DFT results

DFT-PBE gives tetragonal Pt₈Ti in I4/mmm a bulk modulus B_0 of 244 GPa. DFT-PBE gives tetragonal Au₂MgGd in P4/mmm a bulk modulus B_0 of 77 GPa. DFT (r2SCAN) gives orthorhombic Ru₂Ni₂Hf₃Si₄ in Imm2 a bulk modulus B_0 of 198 GPa. r2SCAN+U gives tetragonal WScBa₂O₆ in I4/mmm a bulk modulus B_0 of 161 GPa. r2SCAN+rVV10 predicts that hexagonal Zn₄NaSb₃ in P6₃/mmc has a bulk modulus B_0 of 39 GPa. DFT-PBE gives hexagonal ZnPdTb in P6̄2m a bulk modulus B_0 of 88 GPa. DFT (r2SCAN) predicts that hexagonal Os₃CeB₂ in P6/mmm has a bulk modulus B_0 of 276 GPa. DFT-PBE predicts that orthorhombic GaNi₂ in Pnma (no spin) has a bulk modulus B_0 of 169 GPa. DFT (r2SCAN) gives ScTiBe2Si2 in P-3m1 a bulk modulus B_0 of 120 GPa. r2SCAN+U predicts that monoclinic manganese(III) sulfate in P2₁/c has a bulk modulus B_0 of 58 GPa. DFT (r2SCAN) predicts that hexagonal ZnLiGe in P6̄m2 has a bulk modulus B_0 of 59 GPa. DFT-PBE predicts that hexagonal Ir₃ErB₂ in P6/mmm has a bulk modulus B_0 of 251 GPa.